Computed values

Compound, Space group, Theory, Remark, Result
LaY2Cu, "P4mm, tetragonal", HSE06, -, calculated E_g 0.0 eV
Cu2HgGeSe2Te2, "Fmm2, orthorhombic", r2SCAN, -, a-axis length 8.478 Å; cell length b 8.514 Å; cell parameter along the c axis 11.49 Å; density 6.514 g/cm³; average nearest-neighbour interatomic distance 2.505 Å; minimum first-shell distance around Te 2.554 Å
Y3ZrO, "Pm-3m, cubic", OFR2, -, mean atomic volume 22 Å3/atom
MoAl, Cm, HSE06, -, calculated E_g 0.0 eV
HfV3Al2C2, "P3m1, trigonal", r2SCAN, -, DOS within ~0.2 eV of E_F 0.506 states/eV per atom
TaV2Ru3Co3Pt3, P-1, PBEsol, -, B_0 292 GPa
TaReS2Se2, "P3m1, trigonal", rVV10, -, c33 69.50 GPa; c44 10.08 GPa; Poisson's ratio (Hill) 0.323
Ti2WRh, "P4/mmm, tetragonal", PBEsol, without LO-TO splitting, highest phonon wavenumber at q = 0 (without LO–TO splitting) 320 cm^-1
TaNb2Mo3, Amm2, WC, -, calculated E_g 0.0 eV
CaMg2Ni2, "I4/mmm, tetragonal", HSE06, -, DOS within ~0.2 eV of E_F 0.341 states/eV per atom
W2Ru3Al3, P-6m2, PET-OMat-S (machine-learned potential), without LO-TO splitting, highest phonon wavenumber at q = 0 (without LO–TO splitting) 377 cm^-1
YCo2SiSb, I4mm, HISS, -, calculated E_g 0.0 eV